Q: What does r2SCAN ΔSCF give for a Ti atom (bonded to 3 N at 1.99 to 2.08 Å, 2 O at 2.17 to 2.27 Å and 1 Cl at 2.45 Å; bonded to the added Cl; in the electrode's outer plane that the polarization points towards) at interstitial Cl (1.5 Å into the orthorhombic Hf0.5Zr0.5O2 from the electrode's outer plane that the polarization points towards) in a stack of orthorhombic Hf$_{0.5}$Zr$_{0.5}$O$_{2}$ thin film between (111)-oriented TiN electrodes, with 5.6 additional oxygen atoms per square nanometer (remark: atoms' shifts narrowly missed their lab check; one small model of the interface; the oxide has a head-to-head domain wall; includes a wider rearrangement of the stack; atoms move off their sites)?
A: The XPS binding-energy shift of Ti 2p from the same atom's defect-free value is -0.33 eV.

Q: What does PBEsol on HSE06 geometries give for the In–S complex (InGe–SGe) in diamond-cubic germanium (at the measured lattice, charge 0, spin 1/2, about C3v symmetry, nucleus: Ge with 4 Ge at 2.45 Å, 6.1 Å from the atom with the most spin, mean of 6 alike) (remark: the cell is far too small for this state; sensitive to the k-mesh)?
A: The local spin population from Voronoi analysis is 0.012 electrons.

Q: What does DFT (r2SCAN) give for P-site O (OP) in GaAl$_{3}$P$_{4}$ (space group P$\bar{4}$3m) (alloy with ordered site occupancies)?
A: The unpaired-electron count n$_{unp}$ at a net charge of +1 is 0.0, the unpaired-electron count n$_{unp}$ at a net charge of 0 is 1 and the unpaired-electron count n$_{unp}$ at a net charge of -1 is 0.0.

Q: What does r2SCAN+rVV10 give for an O atom (in C4H10GaO3; bonded to H and O; donating an H bond to O) of the adsorbed product of the step O-GaEt2* + O3 → O-GaEt(CH2CH2-OOOH)* (earlier: GaEt3 binds at O-H and loses Et as C2H6) on hydroxylated α-cristobalite SiO$_{2}$(101) (single silanols, 4.9 OH/nm²) (surface coverage 0.61 nm⁻²) (remark: the product may have lower forms)?
A: The interatomic distance between bonded O and H atoms is 0.99 Å, the length of the O–O bond is 1.43 Å, the H-bond distance between its own H and the accepting O atom is 1.73 Å and the height along the surface normal, measured from the adsorbate-free slab's topmost heavy atom is 1.4 Å.

Task: estimate the DD-r2SCAN result for Hf-site La (LaHf) in ferroelectric orthorhombic hafnia (spin state with total moment 1 μB for defect charge 0 and 0 μB for defect charge -1) (remark: the same atoms are lower as another defect; such values missed their lab check).
Answer: vertical luminescence energy for conduction-band electron capture, initial defect charge 0 4.11 eV and E$_{opt}$ (vertical), hole photoionization to the valence band from charge 0 2.76 eV

Task: estimate the DFT (r2SCAN) result for an O atom (bonded to 3 In and 1 Ga; 2.88 Å from the defect) at an O vacancy with one H 3.2 Å away (charge -1; as H on metal; the missing O was bonded to 3 In and 1 Ga; the metals nearest to the vacant site are Ga at 1.7 Å, In at 1.8 Å, In at 2.5 Å, Ga at 3.6 Å and Ga at 3.7 Å) in amorphous In-Ga oxide (In:Ga = 1:1) (remark: not checked against measurements; a learned potential made the glass; metals trap two of the electrons, and in HSE06 such forms are almost never as stable as charge +1; without the cell's charged background, about 0.2 eV higher per unit of positive charge; with the core hole its sign may differ).
Answer: O 1s binding energy shift in the initial-state approximation, relative to the O mean in the pristine film -0.32 eV and initial-state ΔBE(O 1s) vs. the same atom without the defect -0.13 eV

Task: estimate the r2SCAN on r2SCAN+rVV10 geometries result for one H2O molecule in amorphous La$_{2}$Si$_{2}$O$_{7}$ network (guest in the most stable position of one cell, its centre 2.14 Å from the nearest atom of the empty glass, nearest guest–host pair H–O at 1.52 Å) (remark: not checked against measurements; a learned potential made the glass; bonds of the glass change; for the intact gas, which may also react with the glass; a lower site may be missing).
Answer: insertion energy (from the gas phase, negative when bound) -0.73 eV

Q: What does optB88-vdW//rev-vdW-DF2 give for the reaction Al(hfac)I2* → AlI2* + hfac* on Al/Cu-terminated η2-CuAl(001) (axes b < c < a) (hfac: hexafluoroacetylacetonate) (remark: the same calculation in rev-vdW-DF2 missed its lab check; DFT didn't follow the whole path)?
A: The forward barrier E$_{a}$,fwd, referenced to the adsorbed reactant is 0.57 eV and the energy of the activated complex relative to the reactant in the gas phase is -2.66 eV.

Q: What does PBEsol on r2SCAN geometries give for $\mathrm{Li_{i}}$ diffusion in dimolybdenum nitride (Mo$_{2}$N) (space group I4$_{1}$/amd) (remark: not checked against measurements; the host's order may not be its lowest; the perfect host can distort, which makes this less sure)?
A: The migration barrier in all three dimensions is 0.04 eV and the solution energy at the highest saddle point, relative to bulk Li is 3.37 eV.

Task: estimate the LAK on r2SCAN geometries result for an O atom (bonded to 1 Ga and 3 Zn; 3.07 Å from the defect) at interstitial H (charge -1; as H on metal; nearest metals Zn at 1.7 Å, Zn at 2.0 Å, In at 2.4 Å, In at 2.8 Å and Ga at 3.6 Å) in amorphous In-Ga-Zn-O (In:Ga:Zn = 2:3:1) (remark: such values missed their lab check; a learned potential made the glass; usually not the lowest form at this charge; includes a lasting rearrangement of the glass).
Answer: oxygen-17 quadrupolar coupling C_Q -1.89 MHz

Q: What does DD-PBE0 on HSE06 geometries give for the C–Mg complex (CB–MgB) in cubic boron nitride (charge +1, spin 1/2, about Cs symmetry, nucleus: N with 3 B at 1.52 to 1.53 Å and 1 Mg at 1.85 Å, with the most spin)?
A: The a$_{iso}$(¹⁴N) is 22.3 MHz, the dipolar hyperfine coupling T of ¹⁴N (A∥ = A$_{iso}$ + 2T) is 24.2 MHz, the ¹⁴N NQCC is 1.00 MHz and the local spin population from Voronoi analysis is 0.423 electrons.

Task: estimate the rev-vdW-DF2 result for subsurface interstitial S under the Pd(100) surface (1.6 S atoms/nm², most stable site up to 2.15 Å deep) (remark: this method missed its lab check on pure metals; a host atom moved far off its site).
Answer: energy of absorption of sulfur with respect to gaseous H$_{2}$S minus H$_{2}$ (negative when exothermic) -0.31 eV and energy relative to the S adatom 2.25 eV